Computed values

At the DFT-PBEsol level, GaScSi2O7 (space group C2) (constrained to the ScInSi2O7 lattice) shows a mean distance to the nearest neighbour of 1.731 Å and a mean distance from the Ga site to its 6 nearest neighbours of 2.073 Å.
According to DFT-PBEsol, Ga4Na (space group I4/mmm) (under biaxial strain of -3.6% in the (001) plane, other dimensions fixed) has a mean distance to the nearest neighbour of 2.633 Å and a shortest distance from Na to its first shell of neighbours of 3.115 Å.
According to DFT-PBE, Ga3YN4 (space group Pm-3m) (constrained to the ScGa3N4 lattice) has a mean distance to the nearest neighbour of 2.179 Å and a mean distance from the Y site to its 6 nearest neighbours of 2.179 Å.
According to r2SCAN+D3(BJ), ordered GaTe0.5Se0.5 (space group R3m) (under biaxial strain of -3.6% in the (0001) plane, other dimensions fixed) has a mean distance to the nearest neighbour of 2.467 Å, a shortest distance from Se to its first shell of neighbours of 2.465 Å and a longest distance from Se to its first shell of neighbours of 2.465 Å.
At the DFT-PBEsol level, ordered Ta0.5Nb0.5Ru3 (space group P4/mmm) (under biaxial strain of +1.5% in the (100) plane, other dimensions fixed) shows a mean distance to the nearest neighbour of 2.742 Å, a shortest distance from Ru to its first shell of neighbours of 2.741 Å and a longest distance from Ru to its first shell of neighbours of 2.763 Å.
According to DFT-PBEsol, AlInMgO4 (space group R3m) ([0001] axis strained by +2.4%, remaining dimensions unchanged) has a mean distance to the nearest neighbour of 1.966 Å, a shortest distance from O to its first shell of neighbours of 1.889 Å and a longest distance from O to its first shell of neighbours of 2.196 Å.
According to DFT-PBEsol, Ga8Ru4Gd (space group I4/mmm) (under biaxial strain of +3% in the (001) plane, other dimensions fixed) has a mean distance to the nearest neighbour of 2.671 Å, a shortest distance from Ru to its first shell of neighbours of 2.606 Å and a longest distance from Ru to its first shell of neighbours of 2.765 Å.
According to DFT-PBEsol, HfVRe (space group Imma) (+2% uniaxial strain along [100], other dimensions held) has a mean distance to the nearest neighbour of 2.737 Å, a shortest distance from V to its first shell of neighbours of 2.596 Å and a longest distance from V to its first shell of neighbours of 2.631 Å.
At the DFT-PBE level, NbTaK2O6 (space group Pmm2) (+2.4% [001]/[100] shear strain) (remark: doubtful: the cells may differ in a second way, such as a distortion that only some of them made, so their differences needn't come from the stated change) shows a mean distance to the nearest neighbour of 2.106 Å, a shortest distance from Nb to its first shell of neighbours of 1.860 Å and a longest distance from Nb to its first shell of neighbours of 2.250 Å.
According to DFT-PBE, NbHfTa4C2N4 (space group P3m1) (constrained to the Ta4NbVC2N4 lattice) has a mean distance to the nearest neighbour of 2.202 Å and a mean distance from the Hf site to its 6 nearest neighbours of 2.275 Å.
According to DFT-PBEsol, Pd3Rb2Se4 (space group Fddd) ([010] axis strained by +2%, remaining dimensions unchanged) has a mean distance to the nearest neighbour of 2.716 Å, a shortest distance from Rb to its first shell of neighbours of 3.630 Å and a longest distance from Rb to its first shell of neighbours of 4.240 Å.
According to DFT-PBEsol, Mg2SrCO (space group P3m1) (under biaxial strain of -2.4% in the (10-10) plane, other dimensions fixed) has a mean distance to the nearest neighbour of 2.282 Å, a shortest distance from Mg to its first shell of neighbours of 2.195 Å and a longest distance from Mg to its first shell of neighbours of 2.233 Å.
At the DFT-PBEsol level, ordered Hf0.75Zr0.25O2 (space group I-42m) (constrained to the Hf3TiO8 lattice) shows a mean distance to the nearest neighbour of 2.050 Å and a mean distance from the Zr site to its 4 nearest neighbours of 2.066 Å.
According to DFT (LDA), MnPtGa (space group P63/mmc) (-2.4% biaxial strain in the (0001) plane, other dimensions held) has a mean distance to the nearest neighbour of 2.475 Å, a shortest distance from Mn to its first shell of neighbours of 2.626 Å and a longest distance from Mn to its first shell of neighbours of 2.736 Å.
According to DFT (LDA), an ultrathin sheet of ZrNBr (biaxial strain ε∥ = +2%) has a mean distance to the nearest neighbour of 2.337 Å, a height between the outermost atoms of 5.777 Å, a shortest distance from Br to its first shell of neighbours of 2.739 Å and a longest distance from Br to its first shell of neighbours of 2.739 Å.
At the DFT-PBE level, Ti2LaNaO6 (space group P4/mmm) (+5.4% [100]/[001] shear strain) shows a mean distance to the nearest neighbour of 2.086 Å, a shortest distance from Ti to its first shell of neighbours of 1.895 Å and a longest distance from Ti to its first shell of neighbours of 2.042 Å.
At the DFT-PBEsol level, AlNi (space group R-3m) ([1-100] axis strained by +1.6%, remaining dimensions unchanged) shows a mean distance to the nearest neighbour of 2.485 Å, a shortest distance from Al to its first shell of neighbours of 2.485 Å and a longest distance from Al to its first shell of neighbours of 2.733 Å.
At the DFT-PBEsol level, ordered Ge0.75Si0.25 (space group R3m) (+1.2% [0001]/[11-20] shear strain) shows a mean distance to the nearest neighbour of 2.417 Å, a shortest distance from Ge to its first shell of neighbours of 2.405 Å and a longest distance from Ge to its first shell of neighbours of 2.463 Å.
At the DFT-r2SCAN level, 8H-ZnS (space group P63mc) (+1.6% biaxial strain in the (0001) plane, other dimensions held) shows a mean distance to the nearest neighbour of 2.350 Å, a shortest distance from Zn to its first shell of neighbours of 2.349 Å and a longest distance from Zn to its first shell of neighbours of 2.362 Å.
According to DFT-r2SCAN, GeScBiTe4 (space group I-4m2) ([001] axis strained by +3%, remaining dimensions unchanged) has a mean distance to the nearest neighbour of 2.986 Å, a shortest distance from Sc to its first shell of neighbours of 2.932 Å and a longest distance from Sc to its first shell of neighbours of 3.040 Å.
At the DFT-PBEsol level, Au3Cl2Br (space group I4/mmm) (remark: doubtful) shows a mean distance to the nearest neighbour of 2.543 Å and a lattice constant c of 15.53 Å.
At the DFT-PBEsol level, Na4RbK3Se4 (space group P-43m) (constrained to the K3RbNa4Te4 lattice) shows a mean distance to the nearest neighbour of 3.343 Å and a mean distance from the Se site to its 8 nearest neighbours of 3.360 Å.
At the DFT-PBEsol level, Al3In2As4Sb (space group R3m) ([11-20] axis strained by +1.6%, remaining dimensions unchanged) shows a mean distance to the nearest neighbour of 2.516 Å, a shortest distance from Al to its first shell of neighbours of 2.456 Å and a longest distance from Al to its first shell of neighbours of 2.632 Å.
At the DFT-PBE level, Ni2LaB2C (space group I4/mmm) (constrained to the LuNi2B2C lattice) shows a mean distance to the nearest neighbour of 1.853 Å and a mean distance from the La site to its 4 nearest neighbours of 2.455 Å.
At the DFT-PBEsol level, SnCdAs2 (space group R3m) (constrained to the CdSnP2 lattice) shows a mean distance to the nearest neighbour of 2.510 Å and a mean distance from the As site to its 4 nearest neighbours of 2.551 Å.
At the DFT-PBE level, Fe6ZrSi6 (space group Cmmm) ([1-100] axis strained by +2.25%, remaining dimensions unchanged) (remark: doubtful) shows a mean distance to the nearest neighbour of 2.432 Å, a shortest distance from Fe to its first shell of neighbours of 2.407 Å and a longest distance from Fe to its first shell of neighbours of 2.598 Å.
At the PBE+D3(BJ) level, CuSnO2 (space group P4mm) shows a mean distance to the nearest neighbour of 2.032 Å, a lattice constant a of 3.848 Å and a mean distance from the Cu site to its 4 nearest neighbours of 1.955 Å.
According to DFT-PBE, a sheet of Zr2Se3Te (on the lattice of Mo2Se3Te) has a mean distance to the nearest neighbour of 2.673 Å, a height between the outermost atoms of 3.988 Å and a mean distance from the Zr site to its 6 nearest neighbours of 2.725 Å.
At the DFT-PBE level, Sc2InN3 (space group Cm) (constrained to the InGa2N3 lattice) shows a mean distance to the nearest neighbour of 2.024 Å and a mean distance from the Sc site to its 4 nearest neighbours of 2.020 Å.
At the DFT-PBE level, AlSc2N3 (space group R3) (constrained to the Ga2AlN3 lattice) shows a mean distance to the nearest neighbour of 1.897 Å and a mean distance from the Sc site to its 4 nearest neighbours of 2.001 Å.
At the DFT-PBEsol level, HfVB2 (space group Pmn21) (+1.5% shear strain between [001] and [010]) shows a mean distance to the nearest neighbour of 2.069 Å, a shortest distance from V to its first shell of neighbours of 2.232 Å and a longest distance from V to its first shell of neighbours of 2.311 Å.
According to DFT-PBE, ordered Nb0.5Ta0.5 (space group Cmmm) (constrained to the NbMo lattice) has a mean distance to the nearest neighbour of 2.778 Å and a mean distance from the Ta site to its 8 nearest neighbours of 2.792 Å.